{"compound": "isolated neutral Be–Ag atom pair", "system": "in the lowest electronic state located", "method": "scalar-relativistic r²SCAN", "E_HOMO at R = 0.4 Å [eV]": -3.94, "E_HOMO at R = 0.45 Å [eV]": -4.04, "E_HOMO at R = 0.5 Å [eV]": -4.12, "E_HOMO at R = 0.6 Å [eV]": -4.20, "E_HOMO at R = 0.7 Å [eV]": -4.11, "E_HOMO at R = 0.8 Å [eV]": -3.76}
{"compound": "amorphous InGaZnO4 cooled from the melt at 270 K/ps", "system": "In atom (bonded to 6 O; 2.73 Å from the defect) at interstitial H (charge -1; as a hydroxyl; nearest metals In at 2.6 Å, In at 2.7 Å, Ga at 2.8 Å, In at 2.8 Å and In at 3.0 Å)", "method": "r²SCAN", "remark": "not checked against measurements; a learned potential made the glass; metals trap two of the electrons, and in HSE06 such forms are almost never as stable as charge +1; includes a lasting rearrangement of the glass; without the cell's charged background, about 0.2 eV higher per unit of positive charge; with the core hole its sign may differ", "In 1s binding energy shift in the initial-state approximation, relative to the In mean in the pristine film [eV]": 0.46, "initial-state ΔBE(In 1s) vs. the same atom without the defect [eV]": 0.50}
{"compound": "4H-SiC with a nitrided SiO2 dielectric on its polar faces", "system": "interstitial H (charge -1; 2.5 Å into the 4H-SiC from the interface at the Si face (0001) of 4H-SiC; nearest its centre are H at 0.0 Å, Si at 1.7 Å and Si at 1.8 Å) in a stack", "method": "PBEsol on HSE06 geometries", "remark": "atoms' shifts narrowly missed their lab check; one small model of the interface", "initial-state C 1s BE shift due to the defect for the atom with the lower of 2 distinct values 2.3 Å from its center [eV]": -0.62, "defect-induced initial-state C 1s binding-energy shift for one atom 2.3 Å from the defect center (higher-valued of 2 site types at that distance) [eV]": -0.53, "defect-induced initial-state ΔE_B(Si 2p) for one atom at a distance of 3.5 Å from the defect center [eV]": -0.41, "defect-induced ΔE_B(Si 2p) (initial state, averaged over 5 atoms 3.6 Å from the defect center) [eV]": -0.43}
{"compound": "interstitial B atom at the Σ9 (221)[1-10] symmetric tilt boundary of CsCl-structured NiAl", "system": "lowest-energy interstitial site, one solute atom per 0.74 nm²", "method": "r²SCAN", "remark": "not checked against measurements", "solute segregation energy from a bulk interstitial position in NiAl (negative for binding) [eV]": -1.97}